## TiBO3 (space group C2/c)
r2SCANh results
calculated band gap: 1.78 eV

## Co2O5P (space group P-1)
r2SCAN+U results
density: 4.60 g/cm³
energy above competing phases: 34 meV/atom

## Hf3TaC4 (space group Pm-3m)
r²SCAN results
formation energy: -1.00 eV per atom

## InKO2 (space group R-3m)
r²SCAN results
volume: 14.5 Å³ per atom

## FeNi3Zn2O8 (space group C2/m)
r²SCAN results
magnetic moment: 0.01 μB per atom

## ordered LaSb0.5As0.5 (space group R-3m), compare: mixture
RPBE against the same mixture results
energy in RPBE above the mixture of its competing phases: 14 meV per atom

## CrPtLiO4 (space group Imma)
r²SCAN results
largest atomic moment: 2.41 μB
magnetisation: 0.00 T
lead of parallel spins over the best other order: -20 meV per magnetic atom

## WVCl5 (space group C2/m)
r2SCAN+U+rVV10 results
formation energy: -1.29 eV per atom

## Be3As2 (space group Ia-3)
r²SCAN results
calculated band gap: 1.07 eV

## tetragonal V2MnO4 (space group I4_1/a), u: 8.0, double counting: following, kelvin: 600
PBEsol+DMFT at 600 K with U = 8 eV, paramagnetic results
paramagnet's gap by DMFT: 1.5 eV
paramagnet's largest lasting local moment along one axis by DMFT: 4.8 μB
largest instantaneous local moment along one axis by DMFT: 4.86 μB

## MnK3Cl5 (space group P6_3/mcm)
r2SCAN+rVV10 results
magnetic moment: 0.00 μB per atom

## CdAs (space group P4_2/mnm)
r2SCAN+rVV10 results
formation energy: -0.12 eV per atom

## InZn2Ca (space group Pmma)
the RPA on formation and cohesion (on PBEsol's orbitals) results
cohesive energy by the RPA: 1.79 eV per atom

## ZnCu2GeS4 (space group P-42m)
r²SCAN results
volume: 18.5 Å³ per atom

## MnOBr (space group P21/m)
r2SCAN+rVV10 results
volume: 18.2 Å³ per atom

## Fe2Ni3Te2O12 (space group R3)
r²SCAN results
calculated least direct gap: 0.85 eV